First-principles data

AgBaGeLiS4 [P-421m, #113] was studied in r²SCAN+rVV10, where its E_f equals -1.2 eV/atom. Within r²SCAN, B2CdMg2Pd7 [Cmmm, #65] is found to have an average volume per atom of 15 Å³/atom. Within r²SCAN, KTi4N5 [R-3m] is found to have an average volume per atom of 11 Å³/atom. Within r²SCAN, Au5Bi3ReSb9 [P-3, #147] is found to have a modulus of rigidity of 35 GPa and an E-modulus of 93 GPa.